First-principles data

compound & symmetry & case & theory & remark & result \\
\hline
the gas-phase ligand exchange TaI5 + Al(CH3)2Cl → TaClI4 + Al(CH3)2I & - & - & collision-limit rate theory on PW6B95-D3(BJ)//ωB97X-D3(BJ) & not checked against measurements; no saddle was found, and the real rate may be far lower & log10 of an upper bound on the rate constant in cm³ molecule⁻¹ s⁻¹ (100 °C, high-pressure limit) -9.8; log10 of an upper bound on the rate constant in cm³ molecule⁻¹ s⁻¹ (200 °C, high-pressure limit) -9.8; log10 of an upper bound on the rate constant in cm³ molecule⁻¹ s⁻¹ (300 °C, high-pressure limit) -9.7; log10 of an upper bound on the rate constant in cm³ molecule⁻¹ s⁻¹ (400 °C, high-pressure limit) -9.6 \\
w-GaN(0001) parallel-plate capacitor (CoAl(110) plates, shorted, V = 0) & - & ferroelectric: 8 cation layers, single domain, electrodes: CsCl-type CoAl strained to the ferroelectric, interfaces: abrupt & spin-polarized r2SCAN+rVV10 on geometries relaxed without spin & the same calculation in HSE06 missed its lab check; sensitive to spin; in GaN, electron barriers came out too high and hole barriers too low & electron barrier (interface that the polarization points away from) 0.44 eV; electron barrier (interface that the polarization points toward) 1.46 eV; hole barrier (interface that the polarization points away from) 1.86 eV; hole barrier (interface that the polarization points toward) 0.84 eV \\
SiH3I* → SiH3* + I* on the Si-terminated Mo3Si(110) surface & - & - & harmonic transition-state theory on rev-vdW-DF2 & this method missed its lab check on barriers; it probably has a faster way to split & log10 of the forward rate constant in s⁻¹ (200 °C) 11.9; log10 of the forward rate constant in s⁻¹ (300 °C) 12.0; log10 of the forward rate constant in s⁻¹ (400 °C) 12.1; log10 of the backward rate constant in s⁻¹ (300 °C, per site at unit coverages) 9.5; log10 of the reaction probability per collision from the gas (300 °C) 0.0 \\
β-Si3N4(0001) with 6.0 NH2 and 6.0 NH per nm² & - & band of the twist of NH2 bonded to two Si (mixed with the Mo-N stretch of N bonded to Mo and Si; Si-N stretch of N bonded to Mo and Si; the lower in wavenumber of 2 such; one mode per cell) at the reacting site after the step N-H* + MoF6 → N-MoF5* + HF, 1.5 nm² cell & r2SCAN+rVV10 & such values missed their lab check in r2SCAN+rVV10; the product may have lower forms & harmonic wavenumber 1105 cm-1 \\
amorphous Ga-Zn-O with Ga:Zn = 1:2 & - & O atom (neighbours Zn at 1.97 Å (which has 4 O), Zn at 2.03 Å (4 O), Zn at 2.04 Å (4 O), Zn at 2.14 Å (4 O); H at 2.28 Å; 2.28 Å from the defect) with the most spin in its sphere at interstitial H (charge 0; as H on metal; nearest metals Zn at 1.7 Å, Zn at 1.8 Å, Zn at 1.9 Å, Zn at 2.8 Å and Zn at 3.5 Å) & LAK on r2SCAN geometries & a learned potential made the glass; the structure isn't a minimum in HSE06; this form is never the stable one in HSE06 & isotropic ¹⁷O hyperfine coupling -65.0 MHz; principal ¹⁷O hyperfine value (smallest in size) -30.0 MHz; principal ¹⁷O hyperfine value (middle in size) -31.0 MHz; principal ¹⁷O hyperfine value (largest in size) -135 MHz \\
trigonal Nb2N & P-31m & aluminum diffusion by exchange with a vacancy, substituting for Nb, as a complex with a vacant Nb site & RPBE on r2SCAN geometries & not checked against measurements; activation energies built on it missed their lab check & migration barrier (within the (001) plane) 2.90 eV; upper bound on the migration barrier (in all three dimensions) 3.30 eV; top of the highest hop in which the guest moves (above the lowest guest-vacancy pair) 1.20 eV \\
amorphous In-Ga-O with In:Ga = 3:1 & - & O atom (bonded to 2 In and 1 Ga; 1.70 Å from the defect) at an O vacancy holding two H (charge +2; as one H on metal and a hydroxyl; the missing O was bonded to 1 In and 2 Ga; nearest metals Ga at 1.7 Å, Ga at 2.2 Å, In at 2.4 Å, In at 3.2 Å and Ga at 3.4 Å) & HSE06 on r2SCAN geometries & such values missed their lab check; a learned potential made the glass; includes a lasting rearrangement of the glass; the sign means little, as η is near 1 & quadrupole coupling C_Q of ¹⁷O -2.59 MHz \\
Ru(0001) surface with a 1/4 ML p(2×2) oxygen adlayer in hcp hollow sites & - & surface Ru atom (bonded to 9 Ru, and to N of the adsorbate; 1.2 Å below the adsorbate-free surface's top heavy atom) beside intact adsorbed aniline, 0.99 nm⁻² coverage & r2SCAN ΔSCF on r2SCAN+rVV10 geometries & its lab check passed, but had no case like this & core-level Ru 3d5/2 binding energy (from the Fermi level, calibrated to one measured line) 279.68 eV; core-level Ru 3d5/2 binding-energy shift (relative to the substrate's own line) -0.31 eV; initial-state part of the Ru 3d5/2 shift (relative to the substrate's own line) -0.29 eV; final-state (screening) part of the Ru 3d5/2 shift (relative to the substrate's own line) -0.02 eV \\
an adatom of Ti on free-standing monolayer 2H-MoS2 & - & - & DFT-HSE06 & not checked against measurements & formation energy when neutral (from hcp Ti) 1.77 eV \\
low quartz (SiO2) & - & arsenic substituting for silicon paired with a silicon vacancy, charge -3, atom: Si with 5 O at 1.63 to 1.83 Å, 1.8 Å from the defect & HSE06 ΔSCF on r2SCAN geometries & such values missed their lab check; an unsure alignment; the frozen core may make Si's shifts 10 to 20% too large & core-level Si 2p binding-energy shift (relative to the perfect crystal) -2.36 eV \\
elementary step Al(CH3CH(CH2)CH3)(ads) → Al(ads) + CH3CH(CH2)CH3(ads) on the mixed Al/Ni-terminated NiAl(110) surface & - & - & RPBE//rev-vdW-DF2 & the saddle has no imaginary mode on a rigid slab & activation barrier from the adsorbed reactant 1.90 eV \\
monoclinic InGaZnO4 & P2/m & silicon substituting for gallium paired with a zinc vacancy, S = 1/2 center in charge state 0, symmetry close to C1, host with ordered rows of Ga and Zn & DFT-HSE06 & this charge is never the stable one & net spin on all the Ga atoms -0.01 electrons; net spin on all the In atoms 0.00 electrons; net spin on all the O atoms 1.01 electrons; net spin on all the Si atoms 0.00 electrons; net spin on all the Zn atoms 0.01 electrons \\
dissociative electron attachment to gas-phase TaCl4(NH2) yielding TaCl3(NH2)⁻ + Cl & - & - & B2GP-PLYP-D3(BJ)//ωB97X-D3(BJ) & not checked against measurements & thermochemical threshold energy at 0 K 2.70 eV \\
gas-phase reaction Hf(NEt2)4 + H2O → Hf(NEt2)3(OH) + HNEt2 & - & - & transition-state theory on PBE0-D3(BJ) & not checked against measurements; the reactants first form a complex; the barrier from the reactants' complex may be much higher & log10 of the rate per molecule in s⁻¹ under 100 Pa of the co-reactant (200 °C) 4.3; log10 of the rate per molecule in s⁻¹ under 100 Pa of the co-reactant (300 °C) 3.8; log10 of the rate per molecule in s⁻¹ under 100 Pa of the co-reactant (400 °C) 3.5 \\
Al interstitial in a-Ta2O5 & - & charge state q = +3, arithmetic mean over cells & DD-PBE0 on r2SCAN geometries & not checked against measurements; a learned potential made the glass; a lower path may be missing & barrier to migrate 10 Å from its lowest site 2.77 eV \\
2H-MoTe2 (P63/mmc) with 12.5% of the Mo atoms replaced by Nb (1.6×10²¹ cm⁻³) & - & bulk layered compound, periodic impurities in the neutral charge state, lattice vectors from r2SCAN+rVV10 before doping, SOC off & HSE06 on r2SCAN+rVV10 geometries & not checked against measurements & share of the conduction band edge on Nb 3.8 %; spin splitting of the conduction band edge (minority minus majority) 0.024 eV \\
cubic RhSi & P213 & random substitution of rhodium by silicon, 6.2 defects per 100 lattice sites, i.e. 12% of the Rh sublattice & r2SCAN on PBEsol geometries & the lattice partly rebuilt itself on relaxing; a cell changed shape, which a film might not allow; not fully relaxed & rough share of the projected density of states at the Fermi level (on Si) 20 %; rough share of the projected density of states at the Fermi level (on Rh) 80 % \\
interstitial C defect in the near-interface region of a SiO2/4H-SiC(1-100) stack & - & 0.2 Å into the 4H-SiC from interface 1, bonded to 1 C + 1 O at charge +2, bonded to 1 C + 1 O + 1 Si at charge -4 & DFT-HSE06 & one site in one model & net spin moment (charge state 0) 0.00 μB; length of the C atom's shortest bond, to C (charge state 0) 1.334 Å; intrinsic atomic orbital (IAO) charge of the C atom (charge state 0) -0.79 e \\
a free-standing (001) film of 6 cation layers cut from tetragonal (P42/nmc) ZrO2 & - & indexed on a 3.6 × 3.6 × 5.2 Å cell, in-plane lattice relaxed, with areas as cut, bare & r2SCAN+rVV10 & not checked against measurements; the film left that phase as it relaxed, and what it became depends on the search & mean bond length in cation layer 1 (counted from the surface, mean of both faces) 2.074 Å; mean bond length in cation layer 2 (counted from the surface, mean of both faces) 2.126 Å; mean bond length in cation layer 3 (counted from the surface, mean of both faces) 2.139 Å \\
rutile SnO2 & P42/mnm & Sb on Sn's site & DFT-r2SCAN & - & Bader charge of the Sb atom (defect charge +1) 3.10 e \\
monoclinic HfO2 & - & zirconium substituting for hafnium paired with a hydrogen interstitial defect, charge -1, atom: Zr with 1 H at 1.98 Å and 7 O at 2.07 to 2.35 Å, part of the defect & r2SCAN ΔSCF & such values missed their lab check, which had only other elements; less sure, as charge may have moved towards the hole & core-level Zr 3d binding-energy shift (relative to Zr on Hf's site at charge 0) -0.61 eV; final-state (screening) part of the Zr 3d shift (relative to Zr on Hf's site at charge 0) -0.17 eV \\
wurtzite GaN & P63mc & Ga on N's site, charge -1, spin 1/2, about Cs symmetry, nucleus: Ga with 4 N at 1.91 to 1.95 Å, 4.94 Å from the atom with the most spin, mean of 2 alike & PBEsol on HSE06 geometries & - & quadrupole coupling eQVzz/h of ⁶⁹Ga 5.80 MHz; net spin on the atom (in its Voronoi cell) 0.007 electrons \\
wurtzite-structure Al0.75Sc0.25N with 8.33% of its cation sites occupied by La & - & (0001) layer under equibiaxial strain of 0%, one Al32Sc12La4N48 special quasi-random cell, domain-wall-free polarity inversion through the h-BN-like layered structure & DFT-PBEsol & the same calculation in r2SCAN+rVV10 missed its lab check; real films switch at far lower fields & intrinsic coercive field from the path's steepest slope (forward) 25.5 MV/cm; intrinsic coercive field from the path's steepest slope (backward) 24.7 MV/cm \\
[Pd(OH)4]²⁻ in aqueous solution & - & sq. planar, 2S + 1 = 1 & B3LYP-D4/C-PCM with 12 explicit outer waters & - & mean bond length from Pd to hydroxide 2.040 Å; mean number of hydrogen bonds donated to the outer waters 3; mean number of hydrogen bonds accepted from the outer waters 8 \\